Simulation summary

Compound & System & Theory & Minimum bond distance r_min(W–N) [Å] & Distance from W to its farthest bonded N neighbor [Å] & Height z (z = 0 at the top heavy atom of the adsorbate-free surface) [Å] \\
\hline
hydroxylated α-Al₂O₃(0001) termination with 15.3 μ-OH/nm² & W atom (in a molecule with no bond to the surface; bonded to 4 N) of intact adsorbed W(NtBu)2(NMe2)2, 0.73 nm⁻² coverage & r2SCAN+rVV10 & 1.77 & 1.97 & 4.6 \\